{"compound": "pair of neutral P and Ge atoms in vacuum", "system": "lowest electronic state found, relative to the separate atoms", "method": "scalar-relativistic Hartree-Fock", "remark": "not checked against measurements", "interaction potential at an internuclear distance of 0.5 Å [eV]": 957.6, "interaction potential at an internuclear distance of 0.6 Å [eV]": 541.7, "interaction potential at an internuclear distance of 0.7 Å [eV]": 306.9, "interaction potential at an internuclear distance of 0.8 Å [eV]": 183.4, "interaction potential at an internuclear distance of 0.9 Å [eV]": 115.9, "interaction potential at an internuclear distance of 1 Å [eV]": 76.06}
{"compound": "pair of neutral V and Pd atoms in vacuum", "system": "lowest electronic state found, relative to the separate atoms", "method": "scalar-relativistic ωB97M-V", "remark": "not checked against measurements", "interaction potential at an internuclear distance of 2 Å [eV]": -1.049}
{"compound": "pair of neutral Be and Tc atoms in vacuum", "system": "lowest electronic state found, relative to the separate atoms", "method": "scalar-relativistic CCSD(T)", "remark": "not checked against measurements", "interaction potential at an internuclear distance of 0.35 Å [eV]": 1029.5, "interaction potential at an internuclear distance of 0.4 Å [eV]": 724.2, "interaction potential at an internuclear distance of 0.45 Å [eV]": 521.6, "interaction potential at an internuclear distance of 0.5 Å [eV]": 384.7, "interaction potential at an internuclear distance of 0.6 Å [eV]": 222.1, "interaction potential at an internuclear distance of 0.7 Å [eV]": 134.1}
{"compound": "pair of neutral Ar and Os atoms in vacuum", "system": "lowest electronic state found, relative to the separate atoms", "method": "scalar-relativistic CCSD(T)", "remark": "not checked against measurements; lacks spin-orbit coupling, which matters here", "interaction potential at an internuclear distance of 2.8 Å [eV]": 0.301, "interaction potential at an internuclear distance of 3 Å [eV]": 0.170, "interaction potential at an internuclear distance of 3.25 Å [eV]": 0.070}
{"compound": "an isolated pair of neutral F and Re atoms", "system": "lowest electronic state found, relative to the separate atoms", "method": "scalar-relativistic MP2", "remark": "not checked against measurements", "interaction potential at an internuclear distance of 0.6 Å [eV]": 529.3, "interaction potential at an internuclear distance of 0.7 Å [eV]": 290.7}
{"compound": "an isolated pair of neutral Ir and Tl atoms", "system": "lowest electronic state found, relative to the separate atoms", "method": "scalar-relativistic PBE0", "remark": "not checked against measurements", "interaction potential at an internuclear distance of 1 Å [eV]": 360.6, "interaction potential at an internuclear distance of 1.1 Å [eV]": 230.5}
{"compound": "pair of neutral Mn and Sb atoms in vacuum", "system": "lowest electronic state found, relative to the separate atoms", "method": "scalar-relativistic ωB97M-V", "remark": "not checked against measurements", "interaction potential at an internuclear distance of 0.7 Å [eV]": 627.4, "interaction potential at an internuclear distance of 0.8 Å [eV]": 389.0, "interaction potential at an internuclear distance of 0.9 Å [eV]": 252.4, "interaction potential at an internuclear distance of 1 Å [eV]": 165.8, "interaction potential at an internuclear distance of 1.1 Å [eV]": 108.8, "interaction potential at an internuclear distance of 1.2 Å [eV]": 71.28}
{"compound": "an isolated pair of neutral Ge and In atoms", "system": "lowest electronic state found, relative to the separate atoms", "method": "scalar-relativistic MP2", "remark": "not checked against measurements", "interaction potential at an internuclear distance of 1.4 Å [eV]": 27.60, "interaction potential at an internuclear distance of 1.5 Å [eV]": 17.56, "interaction potential at an internuclear distance of 1.6 Å [eV]": 10.96, "interaction potential at an internuclear distance of 1.8 Å [eV]": 3.616, "interaction potential at an internuclear distance of 2 Å [eV]": 0.427, "interaction potential at an internuclear distance of 2.2 Å [eV]": -1.298}
{"compound": "pair of neutral H and Ar atoms in vacuum", "system": "lowest electronic state found, relative to the separate atoms", "method": "scalar-relativistic ωB97M-V", "remark": "not checked against measurements", "interaction potential at an internuclear distance of 0.05 Å [eV]": 3727.2, "interaction potential at an internuclear distance of 0.07 Å [eV]": 2391.1, "interaction potential at an internuclear distance of 0.1 Å [eV]": 1433.5, "interaction potential at an internuclear distance of 0.125 Å [eV]": 1014.1, "interaction potential at an internuclear distance of 0.15 Å [eV]": 753.6, "interaction potential at an internuclear distance of 0.2 Å [eV]": 463.2}
{"compound": "pair of neutral Na and Ta atoms in vacuum", "system": "lowest electronic state found, relative to the separate atoms", "method": "scalar-relativistic Hartree-Fock", "remark": "not checked against measurements; lacks spin-orbit coupling, which matters here", "interaction potential at an internuclear distance of 2.6 Å [eV]": 0.481}
{"compound": "pair of neutral Ba and W atoms in vacuum", "system": "lowest electronic state found, relative to the separate atoms", "method": "scalar-relativistic ωB97M-V", "remark": "not checked against measurements; lacks spin-orbit coupling, which matters here", "interaction potential at an internuclear distance of 2 Å [eV]": 2.859, "interaction potential at an internuclear distance of 2.2 Å [eV]": 0.701, "interaction potential at an internuclear distance of 2.4 Å [eV]": -0.264, "interaction potential at an internuclear distance of 2.6 Å [eV]": -0.587}
{"compound": "pair of neutral Fe and Pd atoms in vacuum", "system": "lowest electronic state found, relative to the separate atoms", "method": "scalar-relativistic LDA", "remark": "not checked against measurements", "interaction potential at an internuclear distance of 0.3 Å [eV]": 7693.2, "interaction potential at an internuclear distance of 0.35 Å [eV]": 5165.7, "interaction potential at an internuclear distance of 0.4 Å [eV]": 3587.4, "interaction potential at an internuclear distance of 0.45 Å [eV]": 2566.2, "interaction potential at an internuclear distance of 0.5 Å [eV]": 1886.9, "interaction potential at an internuclear distance of 0.6 Å [eV]": 1010.4}
{"compound": "pair of neutral Cl and Co atoms in vacuum", "system": "lowest electronic state found, relative to the separate atoms", "method": "scalar-relativistic LDA", "remark": "not checked against measurements", "interaction potential at an internuclear distance of 0.2 Å [eV]": 8722.0, "interaction potential at an internuclear distance of 0.25 Å [eV]": 5454.0, "interaction potential at an internuclear distance of 0.3 Å [eV]": 3559.3, "interaction potential at an internuclear distance of 0.35 Å [eV]": 2388.4, "interaction potential at an internuclear distance of 0.4 Å [eV]": 1651.6, "interaction potential at an internuclear distance of 0.45 Å [eV]": 1181.8}
{"compound": "an isolated pair of neutral Cd and Ba atoms", "system": "lowest electronic state found, relative to the separate atoms", "method": "scalar-relativistic MP2", "remark": "not checked against measurements", "interaction potential at an internuclear distance of 1.1 Å [eV]": 191.6, "interaction potential at an internuclear distance of 1.2 Å [eV]": 126.0, "interaction potential at an internuclear distance of 1.3 Å [eV]": 84.78, "interaction potential at an internuclear distance of 1.4 Å [eV]": 58.20, "interaction potential at an internuclear distance of 1.5 Å [eV]": 40.59, "interaction potential at an internuclear distance of 1.6 Å [eV]": 28.71}
{"compound": "pair of neutral Zn and Hf atoms in vacuum", "system": "lowest electronic state found, relative to the separate atoms", "method": "scalar-relativistic Hartree-Fock", "remark": "not checked against measurements", "interaction potential at an internuclear distance of 0.8 Å [eV]": 424.0, "interaction potential at an internuclear distance of 0.9 Å [eV]": 253.4}
{"compound": "pair of neutral F and Mn atoms in vacuum", "system": "lowest electronic state found, relative to the separate atoms", "method": "scalar-relativistic CCSD(T)", "remark": "not checked against measurements", "interaction potential at an internuclear distance of 0.125 Å [eV]": 10964.4, "interaction potential at an internuclear distance of 0.15 Å [eV]": 7950.8, "interaction potential at an internuclear distance of 0.2 Å [eV]": 4527.2, "interaction potential at an internuclear distance of 0.25 Å [eV]": 2805.9, "interaction potential at an internuclear distance of 0.3 Å [eV]": 1868.6, "interaction potential at an internuclear distance of 0.35 Å [eV]": 1310.4}
{"compound": "pair of neutral Be and Ru atoms in vacuum", "system": "lowest electronic state found, relative to the separate atoms", "method": "scalar-relativistic MP2", "remark": "not checked against measurements", "interaction potential at an internuclear distance of 0.125 Å [eV]": 8157.3, "interaction potential at an internuclear distance of 0.15 Å [eV]": 5898.4, "interaction potential at an internuclear distance of 0.2 Å [eV]": 3460.0, "interaction potential at an internuclear distance of 0.25 Å [eV]": 2244.1, "interaction potential at an internuclear distance of 0.3 Å [eV]": 1509.5, "interaction potential at an internuclear distance of 0.35 Å [eV]": 1033.7}
{"compound": "an isolated pair of neutral C and V atoms", "system": "lowest electronic state found, relative to the separate atoms", "method": "scalar-relativistic LDA", "remark": "not checked against measurements", "interaction potential at an internuclear distance of 1.4 Å [eV]": -5.043}
{"compound": "an isolated pair of neutral Ni and Kr atoms", "system": "lowest electronic state found, relative to the separate atoms", "method": "scalar-relativistic MP2", "remark": "not checked against measurements", "interaction potential at an internuclear distance of 2.2 Å [eV]": 0.351, "interaction potential at an internuclear distance of 2.4 Å [eV]": 0.115}
{"compound": "an isolated pair of neutral Li and Sr atoms", "system": "lowest electronic state found, relative to the separate atoms", "method": "scalar-relativistic PBE0", "remark": "not checked against measurements", "interaction potential at an internuclear distance of 2.4 Å [eV]": 0.931, "interaction potential at an internuclear distance of 2.6 Å [eV]": 0.551, "interaction potential at an internuclear distance of 2.8 Å [eV]": 0.138, "interaction potential at an internuclear distance of 3 Å [eV]": -0.119}
{"compound": "pair of neutral Re and Hg atoms in vacuum", "system": "lowest electronic state found, relative to the separate atoms", "method": "scalar-relativistic CCSD(T)", "remark": "not checked against measurements; lacks spin-orbit coupling, which matters here", "interaction potential at an internuclear distance of 2.4 Å [eV]": 1.182, "interaction potential at an internuclear distance of 2.6 Å [eV]": 0.468, "interaction potential at an internuclear distance of 2.8 Å [eV]": 0.154}
{"compound": "pair of neutral Ru and Pt atoms in vacuum", "system": "lowest electronic state found, relative to the separate atoms", "method": "scalar-relativistic LDA", "remark": "not checked against measurements", "interaction potential at an internuclear distance of 0.9 Å [eV]": 408.9, "interaction potential at an internuclear distance of 1 Å [eV]": 244.7}
{"compound": "pair of neutral Ni and W atoms in vacuum", "system": "lowest electronic state found, relative to the separate atoms", "method": "scalar-relativistic CCSD(T)", "remark": "not checked against measurements", "interaction potential at an internuclear distance of 0.35 Å [eV]": 7394.2, "interaction potential at an internuclear distance of 0.8 Å [eV]": 396.5}
{"compound": "pair of neutral Ge and Pd atoms in vacuum", "system": "lowest electronic state found, relative to the separate atoms", "method": "scalar-relativistic Hartree-Fock", "remark": "not checked against measurements", "interaction potential at an internuclear distance of 0.3 Å [eV]": 9166.4, "interaction potential at an internuclear distance of 0.35 Å [eV]": 6118.2, "interaction potential at an internuclear distance of 0.4 Å [eV]": 4271.9, "interaction potential at an internuclear distance of 0.45 Å [eV]": 3091.0, "interaction potential at an internuclear distance of 0.5 Å [eV]": 2202.7, "interaction potential at an internuclear distance of 0.6 Å [eV]": 1167.8}
{"compound": "pair of neutral He and Sn atoms in vacuum", "system": "lowest electronic state found, relative to the separate atoms", "method": "scalar-relativistic r2SCAN", "remark": "not checked against measurements", "interaction potential at an internuclear distance of 0.35 Å [eV]": 604.4, "interaction potential at an internuclear distance of 0.4 Å [eV]": 427.6, "interaction potential at an internuclear distance of 0.45 Å [eV]": 311.1, "interaction potential at an internuclear distance of 0.5 Å [eV]": 232.6, "interaction potential at an internuclear distance of 0.6 Å [eV]": 138.8, "interaction potential at an internuclear distance of 0.7 Å [eV]": 87.30}
{"compound": "an isolated pair of neutral Mg and Zn atoms", "system": "lowest electronic state found, relative to the separate atoms", "method": "scalar-relativistic PBE0", "remark": "not checked against measurements", "interaction potential at an internuclear distance of 1.1 Å [eV]": 38.57, "interaction potential at an internuclear distance of 1.2 Å [eV]": 26.30, "interaction potential at an internuclear distance of 1.3 Å [eV]": 18.58, "interaction potential at an internuclear distance of 1.4 Å [eV]": 13.50, "interaction potential at an internuclear distance of 1.5 Å [eV]": 9.999, "interaction potential at an internuclear distance of 1.6 Å [eV]": 7.517}
{"compound": "an isolated pair of neutral Kr and La atoms", "system": "lowest electronic state found, relative to the separate atoms", "method": "scalar-relativistic CCSD(T)", "remark": "not checked against measurements", "interaction potential at an internuclear distance of 1 Å [eV]": 260.8, "interaction potential at an internuclear distance of 1.1 Å [eV]": 181.5, "interaction potential at an internuclear distance of 1.2 Å [eV]": 128.3, "interaction potential at an internuclear distance of 1.3 Å [eV]": 90.66, "interaction potential at an internuclear distance of 1.4 Å [eV]": 64.32, "interaction potential at an internuclear distance of 1.5 Å [eV]": 45.93}
{"compound": "pair of neutral F and Tl atoms in vacuum", "system": "lowest electronic state found, relative to the separate atoms", "method": "scalar-relativistic Hartree-Fock", "remark": "not checked against measurements; lacks spin-orbit coupling, which matters here", "interaction potential at an internuclear distance of 0.9 Å [eV]": 139.3, "interaction potential at an internuclear distance of 1 Å [eV]": 88.27, "interaction potential at an internuclear distance of 1.1 Å [eV]": 55.67, "interaction potential at an internuclear distance of 1.2 Å [eV]": 34.20, "interaction potential at an internuclear distance of 1.3 Å [eV]": 19.70, "interaction potential at an internuclear distance of 1.4 Å [eV]": 10.47}
{"compound": "pair of neutral Zr and Re atoms in vacuum", "system": "lowest electronic state found, relative to the separate atoms", "method": "scalar-relativistic CCSD(T)", "remark": "not checked against measurements; lacks spin-orbit coupling, which matters here; less sure, as one determinant describes the pair poorly", "interaction potential at an internuclear distance of 2 Å [eV]": -2.765}
{"compound": "pair of neutral H and Cl atoms in vacuum", "system": "lowest electronic state found, relative to the separate atoms", "method": "scalar-relativistic Hartree-Fock", "remark": "not checked against measurements", "interaction potential at an internuclear distance of 0.05 Å [eV]": 3524.9, "interaction potential at an internuclear distance of 0.07 Å [eV]": 2261.7, "interaction potential at an internuclear distance of 0.1 Å [eV]": 1355.4, "interaction potential at an internuclear distance of 0.125 Å [eV]": 956.5, "interaction potential at an internuclear distance of 0.15 Å [eV]": 707.6, "interaction potential at an internuclear distance of 0.2 Å [eV]": 429.1}
{"compound": "pair of neutral Si and S atoms in vacuum", "system": "lowest electronic state found, relative to the separate atoms", "method": "scalar-relativistic Hartree-Fock", "remark": "not checked against measurements", "interaction potential at an internuclear distance of 0.4 Å [eV]": 1108.8, "interaction potential at an internuclear distance of 0.45 Å [eV]": 813.3, "interaction potential at an internuclear distance of 0.5 Å [eV]": 599.4, "interaction potential at an internuclear distance of 0.6 Å [eV]": 343.9, "interaction potential at an internuclear distance of 0.7 Å [eV]": 211.9, "interaction potential at an internuclear distance of 0.8 Å [eV]": 138.0}
{"compound": "pair of neutral Ni and Cu atoms in vacuum", "system": "lowest electronic state found, relative to the separate atoms", "method": "scalar-relativistic LDA", "remark": "not checked against measurements", "interaction potential at an internuclear distance of 0.6 Å [eV]": 651.4, "interaction potential at an internuclear distance of 0.7 Å [eV]": 378.2, "interaction potential at an internuclear distance of 0.8 Å [eV]": 227.1, "interaction potential at an internuclear distance of 0.9 Å [eV]": 135.5, "interaction potential at an internuclear distance of 1 Å [eV]": 79.98, "interaction potential at an internuclear distance of 1.1 Å [eV]": 47.05}